Computed values

Compound	Symmetry	Case	Functional	Remark	Surface formation energy [J/m2]
Cr<sub>6</sub>W<sub>7</sub>	#166	(10-11) face, 4.1 Å film	HISS	doubtful: it includes the strain energy of another functional's geometry	2.07
Ni<sub>5</sub>Co	#65	(010) face, 10.4 Å film	HSE06 hybrid DFT	doubtful: it includes the strain energy of another functional's geometry	1.99
SnAgBaNaSe<sub>4</sub>	#82	(100) face, 11.1 Å film	r2SCAN meta-GGA	-	0.28
Ru4RhPt3	P4mm	(110) surface, 9.5 Å film	PET-OMAD-S (machine-learned potential)	-	2.76
ordered W<sub>0.5</sub>Mo<sub>0.5</sub>GeSi	#123	(110) face, 6.9 Å film	HSE12s+SOC	doubtful: it includes the strain energy of another functional's geometry	2.32
La5YAs6	C2/m	(010) surface, 6.4 Å film	GGA-PBEsol	-	1.28
CoIrTiSi	#216	(110) face, 8.3 Å film	DFT-LDA	not the ground state; doubtful: it includes the strain energy of another functional's geometry	1.88
Be2ZnTe3	Cc	(010) surface, 18.3 Å film	DFT-LDA	doubtful: it includes the strain energy of another functional's geometry	0.61
Rb<sub>2</sub>SiH<sub>5</sub>F	#107	(100) face, 5.7 Å film	PET-MAD-S 1.6+D3(BJ) (machine-learned potential)	-	0.29
La2Pt2In	P4/mbm	(100) surface, 3.9 Å film	MS0	doubtful: it includes the strain energy of another functional's geometry	1.05
CaInO2Cl	C2/m	(100) surface, 5.4 Å film	GGA-PBEsol	-	0.74
Mg<sub>3</sub>Ca	#194	(10-11) face, 15.7 Å film	MS-PBEl	doubtful: it includes the strain energy of another functional's geometry	0.63